ωB97X-D3(BJ) run on gaseous CF2I2⁺, doublet, rearranged, cation of: difluorodiiodomethane finished: zero-point energy = 0.310 eV, harmonic frequency of the softest vibrational mode = 142 1/cm, highest harmonic frequency ω_max = 1290 1/cm
r2SCAN+rVV10//rev-vdW-DF2 run on reaction Ti(N(CH3)2)4* → Ti(CH3NCH2)(N(CH3)2)3* + H* on Si-terminated C54-TiSi2(111) precovered with 8.8 Si per nm², supercell area of 1.82 nm² (remark: the same calculation in rev-vdW-DF2 missed its lab check on clean surfaces' barriers; the barrier may be far too high, as the path may not begin at the reactant's lowest pose; the search may have missed a lower arrangement of the layer) finished: barrier height from the adsorbed reactant to the transition state = 1.37 eV, transition-state level on the energy profile, with the gas-phase reactant as zero = -0.52 eV
r2SCAN + harmonic transition-state theory run on O vacancy near the interface of nitrided SiO2 on Si(001), 5.0 Å into the amorphous SiO2 from interface 1, total charge 0, reaction: Si-Si + H2 → Si-H + H-Si (remark: one path at one site in one model; only H's modes are counted; no tunnelling; not checked against measurements) finished: ratio of forward rate constants for H and D, k_f(H)/k_f(D), at 125 °C = 1.6, ratio of forward rate constants for H and D, k_f(H)/k_f(D), at 400 °C = 1.8, H/D KIE for the reverse step at 125 °C = 2.9, H/D KIE for the reverse step at 400 °C = 2.0
harmonic transition-state theory on RPBE//rev-vdW-DF2 run on dissociation of adsorbed SiCl4 into SiCl3* and Cl* on Si-terminated NbSi2(10-12) (remark: the reactant is unbound in this method, so this means little) finished: log10 of the forward rate coefficient in s⁻¹ at 200 °C = 4.3, log10 of the forward rate coefficient in s⁻¹ at 300 °C = 5.7, log10 of the forward rate coefficient in s⁻¹ at 400 °C = 6.6